Calculated properties

With DFT-PBEsol, we obtain for intermetallic AuIn₂ (P3̄m1, trigonal) a mass per unit volume of 10.46 g/cm³, a mean NN distance of 2.813 angstrom, an a of 3.518 angstrom, a c-axis lattice parameter of 6.320 angstrom and a mean Au-site bond distance (CN = 6) of 2.813 angstrom. Experimentally, AuIn2 (Fm-3m) has a density of 10.3 g/cm³. With DFT (LDA), we obtain for Pb₃S₂Se (P31m, trigonal) a CBM effective mass of 0.24 m_e.